Simulation summary

crystal; space group; theory; remark; bulk over shear modulus; longitudinal sound speed [km/s]; transverse sound speed [km/s]; mean sound speed [km/s]; Debye temperature [K]; minimum lattice thermal conductivity [W/(m K)]
RbAgAu2S2 (rubidium silver gold sulfide); C2/m, #12; r2SCAN+rVV10; -; 2.25; 2.17; 1.15; 1.28; 128; 0.28
Ca-Pd-In compound CaPd4In3; P4/mmm, #123; r2SCAN; metallic, and in good metals electrons carry most of the heat; 3.29; 4.02; 1.87; 2.10; 238; 0.62
Sr4N2S; Cmcm, #63; r2SCAN; -; 1.93; 4.77; 2.64; 2.94; 307; 0.69
Sr2ScRh4Sb3; P-4m2; r2SCAN; metallic, and in good metals electrons carry most of the heat; 2.82; 4.47; 2.20; 2.47; 263; 0.63
CaNiMoO(PO4)2; Pnma, #62; r2SCAN+U; -; 1.96; 6.02; 3.32; 3.70; 476; 1.3
V-W-Cr compound V3W2Cr; Cmmm, #65; r2SCAN; metallic, and in good metals electrons carry most of the heat; 2.55; 5.18; 2.63; 2.95; 364; 1.0
scandium chromite; P213, #198; r2SCAN+U; -; 2.01; 8.69; 4.75; 5.30; 714; 2.1
NbCoRuZn; F-43m; r2SCAN; metallic, and in good metals electrons carry most of the heat; 2.38; 5.70; 2.96; 3.31; 412; 1.1
Mg2IrGe (magnesium iridium germanide); P63/mmc, #194; r2SCAN; metallic, and in good metals electrons carry most of the heat; 1.73; 5.13; 2.93; 3.26; 375; 0.92
MgIn2IrO6 (magnesium indium iridium oxide); R3, #146; r2SCAN; -; 2.39; 5.78; 2.99; 3.35; 441; 1.3
Hf3ZrO8; P1; r2SCAN; -; 1.89; 6.31; 3.52; 3.92; 521; 1.5
AgSb3 (silver antimonide); R-3m, #166; r2SCAN+rVV10; metallic, and in good metals electrons carry most of the heat; 2.66; 3.72; 1.86; 2.09; 210; 0.47
Ta-Ni-Rh-Zn compound TaNiRhZn; I-4m2, #119; r2SCAN; metallic, and in good metals electrons carry most of the heat; 3.18; 5.05; 2.38; 2.68; 333; 0.95
Pd8Si2Bi; C2/m; r2SCAN; metallic, and in good metals electrons carry most of the heat; 3.45; 4.37; 2.00; 2.25; 268; 0.74
La6AlSb2 (lanthanum aluminum antimonide); P-62m, #189; r2SCAN+rVV10; metallic, and in good metals electrons carry most of the heat; 1.92; 3.63; 2.01; 2.24; 207; 0.41
Ca-Fe-Al compound CaFe3Al9; C2/m, #12; r2SCAN; metallic, and in good metals electrons carry most of the heat; 1.34; 7.34; 4.49; 4.96; 596; 1.5
C24H16Cd2N14O6; P-1, #2; r2SCAN+rVV10; -; 3.19; 3.30; 1.55; 1.75; 237; 0.74
Sr7V4Te12O41; P-1, #2; r2SCAN; -; 1.71; 3.82; 2.19; 2.43; 288; 0.72
cobalt metavanadate; P21/c, #14; r2SCAN+U; -; 2.35; 6.42; 3.35; 3.74; 512; 1.5
C28H20Fe2N4O20Sr; P-1, #2; r2SCAN+rVV10; -; 2.70; 4.28; 2.13; 2.39; 328; 1.0
Ag2ZnAlSe4 (silver zinc aluminum selenide); I-4, #82; r2SCAN+rVV10; metallic, and in good metals electrons carry most of the heat; 4.83; 3.82; 1.54; 1.74; 180; 0.46
La2NbPt3Si4 (lanthanum niobium platinum silicide); P-4m2, #115; r2SCAN; metallic, and in good metals electrons carry most of the heat; 2.39; 4.89; 2.53; 2.83; 317; 0.78
C15 CaIr2; Fd-3m, #227; r2SCAN; metallic, and in good metals electrons carry most of the heat; 2.47; 4.59; 2.35; 2.63; 300; 0.76
Ti2Pt2Cu2InAl; P-4m2; r2SCAN; metallic, and in good metals electrons carry most of the heat; 3.77; 4.68; 2.07; 2.34; 282; 0.81
MgPd5P2 (magnesium palladium phosphide); Immm, #71; r2SCAN; metallic, and in good metals electrons carry most of the heat; 5.03; 4.44; 1.76; 1.99; 237; 0.70
Ge3(PO4)F3; P1; r2SCAN; -; 1.38; 2.73; 1.66; 1.84; 215; 0.52
Li4P2S6; P-3m1; r2SCAN; -; 1.39; 5.78; 3.50; 3.87; 442; 1.0
MgZn2Rh3O8 (magnesium zinc rhodium oxide); R-3m, #166; r2SCAN; metallic, and in good metals electrons carry most of the heat; 2.80; 6.51; 3.20; 3.60; 484; 1.5
Fe-Co compound Fe4Co3; R-3m, #166; r2SCAN; metallic, and in good metals electrons carry most of the heat; 1.84; 6.37; 3.58; 3.98; 527; 1.5
Ba-Pd-Cu compound Ba3Pd7Cu2; R-3m, #166; r2SCAN; metallic, and in good metals electrons carry most of the heat; 2.77; 3.86; 1.91; 2.14; 235; 0.58
Hf-Cu-Ga compound HfCuGa; P63/mmc, #194; r2SCAN; metallic, and in good metals electrons carry most of the heat; 1.76; 4.79; 2.72; 3.02; 358; 0.90
CaNi2O4 (calcium nickel oxide); P-1, #2; r2SCAN+U; -; 1.68; 6.82; 3.93; 4.36; 578; 1.6